| formula | space group | case | functional | remark | result |
|---|---|---|---|---|---|
| amorphous In-Ga-Zn oxide (In:Ga:Zn = 2:1:2) | - | H on metal at an O vacancy holding one H (charge -1; with two electrons trapped on metals) | HSE06 on r2SCAN geometries | such values missed their lab check, which had only other elements; a learned potential made the glass; most sites may ionize in a larger cell; some sites aren't minima in HSE06; some sites include a lasting rearrangement of the glass; most sites are probably less stable than at charge +1 | ²H C_Q magnitude (mean of 10 sites) 0.063 MHz; ²H C_Q magnitude (min. of 10 sites) 0.032 MHz; largest absolute ²H quadrupole coupling constant C_Q among 10 sites 0.094 MHz; variability (1 SD) in the magnitude of the ²H QCC (C_Q) across 10 sites 0.019 MHz |
| Fe adatom on free-standing 1H-TaS2 monolayer with a Ta monovacancy | - | at its adsorption site | rev-vdW-DF2 | the same calculation in r2SCAN+rVV10 missed its lab check | distance from the sheet's mid-plane 0.00 Å |
| wurtzite Ga0.75Sc0.25N:O with 12.5% anion-site substitution and 4.17% of cation sites vacant for charge compensation | - | zero stress, one Ga34Sc12N42O6 SQS supercell, coherent switching path through the planar layered-hexagonal structure | r2SCAN+rVV10 | - | volume per cation at the transition state 22.98 Å^3; lattice parameter ratio c/a of the transition-state structure 1.318; calculated bandgap (at the transition state) 2.12 eV |
| bare Mo(110) surface | - | reaction MoCl5 → MoCl4* + Cl* at a full inhibitor layer of acetone (bound by acetone → C3H5O* + ½ H2; 4.6 per nm²), simulation cell cross-section 1.54 nm² | optB88-vdW//r2SCAN+rVV10 | not checked against measurements; the inhibitors move aside, over an unknown barrier | final-state energy with products adsorbed, relative to reactants at infinite separation -1.63 eV |
| substrate-free Hf0.5Zr0.5O2 film with a thickness of 3 cation layers, cut parallel to the (101) plane of the polar Pca21 crystal | - | alternately stacked Hf and Zr planes, polar direction parallel to c, bare faces designated by the polarization of the bulk-truncated slab | r2SCAN+rVV10 | not checked against measurements | bulk energy of the parent phase with respect to monoclinic P21/c bulk 38.7 meV per cation |
| a-InGaZnO4 (low density, 5.24 g/cc) | - | O atom (bonded to 3 In and 1 Zn at 2.03 to 2.29 Å), defect-free, melt-quenched sample 6 | DFT (r2SCAN) | such values missed their lab check; a learned potential made the glass | ¹⁷O NMR quadrupolar coupling parameter C_Q -2.66 MHz; quadrupolar asymmetry 0.77 |
| substitutional Sn on the S site in a freestanding puckered SnS monolayer | - | - | dielectric-dependent range-separated hybrid r2SCAN | a further charge may be stable | preferred charge state when the Fermi level lies at the middle of the band gap 0.00 e; highest accessible stable charge state q 2 e; lower end of the range of stable charges -2 e |
| sinoite (Si2N2O) | - | Zn substitutional on Si (Zn_Si), charge 0, spin 1, about C1 symmetry, nucleus: Si with 1 O at 1.62 Å and 3 N at 1.71 to 1.74 Å, 1.74 Å from the atom with the most spin, mean of 2 alike | hybrid DFT (HSE06) | the isotropic part lacks core polarization | weakest principal silicon-29 hyperfine coupling 13.1 MHz; ²⁹Si A-tensor principal component of second-largest magnitude 13.3 MHz; largest-magnitude principal component of A(²⁹Si) 13.6 MHz |
| Si3Ge (P-4m2) with B on 12.5% of the Ge sites (1.5×10²¹ cm⁻³) | - | ordered alloy, periodic array of neutral dopants, at the undoped r2SCAN lattice, no spin-orbit coupling | LAK on r2SCAN geometries | not checked against measurements | Fermi energy below the valence band edge for jellium doping of the pure host to the same hole density 0.420 eV |
| Ga2O3 in the amorphous phase | - | Ga atom (bonded to 5 O; to 4 O without the defect; 3.53 Å from the defect) at interstitial H (charge -1; as H on metal; nearest metals Ga at 1.5 Å, Ga at 2.7 Å, Ga at 2.9 Å, Ga at 3.1 Å and Ga at 3.4 Å) | DFT (r2SCAN) | such values missed their lab check; a learned potential made the glass; usually not the lowest form at this charge | gallium-71 quadrupolar coupling C_Q -13.7 MHz; quadrupolar asymmetry 0.42 |
| copper–technetium neutral-atom pair in isolation | - | ΔE = E_pair − ΣE_atom, lowest electronic state identified | scalar-relativistic MP2 | not checked against measurements | pair potential V(r) at r = 2 Å -0.346 eV; pair potential V(r) at r = 2.2 Å -1.153 eV |
| HI(ads) + O(ads) → OH(ads) + I(ads) on Al/Ir-terminated IrAl(110) | - | - | harmonic transition-state theory on r2SCAN+rVV10//rev-vdW-DF2 | the same calculation in rev-vdW-DF2 missed its lab check on barriers | 200 °C forward rate constant per site at unit coverages, log10(k/s⁻¹) 13.0; 300 °C forward rate constant per site at unit coverages, log10(k/s⁻¹) 13.1; 400 °C forward rate constant per site at unit coverages, log10(k/s⁻¹) 13.1; log10 k_b (s⁻¹ per site, unit coverages) at 300 °C 0.7 |
| polar orthorhombic (Pca21) HfO2 with Ce on 6.25% of the cation sites | - | single-domain (001) epitaxial film at +3% in-plane biaxial strain, single Hf30Ce2O64 SQS, 1 ∥ long axis, 3 ∥ polarization defined relative to the fluorite phase | DFT (PBEsol) | not checked against measurements | clamped-film piezoelectric coefficient d33,f along the film normal -7.95 pm/V |
| bare RuAl(110) | - | surface Al atom (bonded to 6 Ru and 3 Al, and to Cl of the adsorbate; level with the adsorbate-free surface's top heavy atom; one of 3 alike) beside reacted SiMeCl3 (split into CH3Si (on Al and Ru) and 3 × Cl (on Al and Ru)), coverage 1.00 per nm² | RPBE ΔSCF on r2SCAN+rVV10 geometries | its lab check passed, but had no case like this; its calibration, in a metal, may not carry over; other products may be lower | BE(Al 2p3/2) relative to the Fermi edge with single-line experimental calibration 72.31 eV |
| the aqueous cleavage of the Si-O bond of Si(OH)2F-OSiH3 (a cluster model of SiO2) by acid hydrolysis with H3O⁺ | - | 1 further explicit water, etchant at 1 mol/L, associative path | ωB97M-V/SMD//B3LYP-D4 | this method missed its lab check; with so few waters the separated reactants lie too high, so the etchant seems too reactive | ΔG of the reactant complex vs. separated reactants (25 °C) 27.3 kJ mol⁻¹; ΔG(separated reactants → intermediate adduct) at 25 °C 76.1 kJ mol⁻¹; free energy of the product complex with respect to the isolated reactants at 25 °C 51.6 kJ mol⁻¹ |
| gas-phase dissociative electron attachment e⁻ + SiH2Et2 → SiHEt2⁻ + H | - | - | ωB97M-V//ωB97X-D3(BJ) | not checked against measurements | thermochemical reaction threshold ΔE(0 K) 2.89 eV |
| gaseous (SiMeCl2)2⁺ | - | doublet, cation of: 1,1,2,2-tetrachloro-1,2-dimethyldisilane | ωB97X-D3(BJ) | - | bond length between C and H 1.100 Å; bond length between Si and C 1.831 Å; bond length between Si and Cl 1.999 Å; internuclear separation R(Si–Si) 2.586 Å |
| 4H-SiC | - | vanadium substitutional on C, 4H polytype, V displaced from the quasi-cubic C site into a vacancy-interstitial-like configuration, q = +3, defect density 1e20 cm^-3, without phonon-carrier scattering | PBEsol (partly with r2SCAN force constants) + T-matrix and Boltzmann transport | the same calculation in r2SCAN missed its lab check on dopants that give free carriers; the defect's scattering is probably a little low; from a small supercell, whose images affect the defect strongly | average inverse phonon lifetime due to defects at 2 THz 1.1 ns⁻¹; average inverse phonon lifetime due to defects at 3 THz 13 ns⁻¹; average inverse phonon lifetime due to defects at 4 THz 230 ns⁻¹; average inverse phonon lifetime due to defects at 6 THz 180 ns⁻¹; average inverse phonon lifetime due to defects at 8 THz 220 ns⁻¹; average inverse phonon lifetime due to defects at 12 THz 230 ns⁻¹ |
| dissociation of adsorbed CH3C(O)2CHC(CH3)O into adsorbed acetylacetonate and adsorbed O on Ru(10-11) | - | acac: acetylacetonate | r2SCAN+rVV10//rev-vdW-DF2 | not checked against measurements | energy of reaction with all species adsorbed separately -1.06 eV |
| fourth intermediate in the aqueous cleavage of the Si-N bond of Si(NH2)2F-NHSiH3 (a cluster model of silicon nitride) by H3PO4 | - | 4 further explicit waters, etchant at 1 mol/L, associative path; at this point: adduct | B3LYP-D4/C-PCM | - | internuclear distance of the scissile Si–N bond to the leaving group 1.814 Å |
| Hf-substitutional Nb in freestanding ML 1T-HfSe2 | - | - | rev-vdW-DF2 | a lower bound, as the guest's own compounds aren't counted; not checked against measurements | neutral defect formation energy (Hf-rich, Nb from bcc Nb) 2.11 eV; neutral defect formation energy (Se-rich, Nb from bcc Nb) -1.72 eV |
| diamond cubic Si | Fd-3m | substitutional Te (Te_Si), charge +1, spin 1/2, about Td symmetry, nucleus: Si with 4 Si at 2.35 to 2.36 Å, 3.64 Å from the atom with the most spin, mean of 12 alike | DD-PBE0 on HSE06 geometries | probably depends on the cell's size; sensitive to the k-mesh; the isotropic part lacks core polarization | Si-29 contact hyperfine constant -5.56 MHz; anisotropic ²⁹Si hyperfine constant b (A∥ = a + 2b) -0.27 MHz |
| reaction ScCp2Cl(g) + 12 Al(CH3)2Cl(g) → Al3Sc(s) + 2 AlCp(g) + 6 Al(CH3)Cl2(g) + AlCl(g) + 18 CH3(g) | - | - | ωB97M(2) with measured sublimation enthalpies and rev-vdW-DF2's formation energy of the solid | the same calculation in ωB97M-V missed its lab check | 298 K reaction enthalpy 36.92 eV |
| zinc-blende BN | - | Na substitutional on B (Na_B) | hybrid DFT (HSE06) | the host's gap may be too narrow | (-/2-) level relative to the valence band maximum 2.29 eV; (-/2-) level's depth below the conduction band minimum 3.50 eV |
| loss of one H atom from adsorbed CH2C(CH2)OH to the Cu(111) surface, leaving CH2C(CH2)O* and H* | - | - | r2SCAN+rVV10//rev-vdW-DF2 | not checked against measurements | energy of reaction with all species adsorbed separately -0.21 eV |
| gas-phase dissociation Co(CO)2(NO)(NCMe) → Co(CO)2(NCMe) + NO | - | NCMe: acetonitrile | ωB97M-V//ωB97X-D3(BJ) | not checked against measurements; spin-contaminated | bond cleavage energy at 0 K 1.68 eV |
| the aqueous equilibrium [MoF3(OH)(H2O)2] + HF ⇌ [MoF4(H2O)2] + H2O | - | - | ωB97M-V/SMD//B3LYP-D4 with no outer waters | not checked against measurements, and ωB97M-V/SMD's mean absolute error on binding constants is 8.1 log units; a structure keeps a stray imaginary mode | log10 equilibrium constant (25 °C) 4.2; standard Gibbs free energy of reaction at 25 °C -24.0 kJ mol⁻¹ |
| wurtzite-structure AlN containing 8.33 at.% zinc and 8.33 at.% hafnium relative to total cations | - | (0001)-oriented film at -3% biaxial strain, single Al40Zn4Hf4N48 special quasirandom structure | DFT-LDA | not checked against measurements | a 3.049 Å; lattice constant c 5.080 Å |
| Si-Si scission by HF(aq) (Si model cluster: Si(OH)2F-SiH3) | - | 3 additional explicit H₂O, etchant at 1 mol L⁻¹, alternative pathway (associative) rather than the lowest found | ωB97M-V/SMD//B3LYP-D4 | this method missed its lab check | maximum Gibbs energy rise from the reactants or any minimum to a later transition state at 25 °C 87.1 kJ mol⁻¹ |
| gas-phase dissociative electron attachment e⁻ + Mg(tBu)Cl → Mg(tBu)⁻ + Cl | - | - | PBE0-D3(BJ)//ωB97X-D3(BJ) | not checked against measurements | thermochemical reaction threshold ΔE(0 K) 3.72 eV |
| gas-phase dissociation Ge(OEt)3 → Ge(OEt)2 + OEt | - | - | PBE0-D3(BJ)//ωB97X-D3(BJ) | not checked against measurements; a structure keeps a stray imaginary mode | bond cleavage energy at 0 K 1.41 eV |
| [Fe(C3H7NO2)(OH)(H2O)4]²⁺ complex in water | - | octahedral, sextet, ligand bound by 1 carboxyl O, protonated at amine N; ligand, in any protonation state: L-alaninate | ωB97M-V/SMD//B3LYP-D4 with 12 explicit outer waters | - | total outer-water charge (IAO) 0.57 e |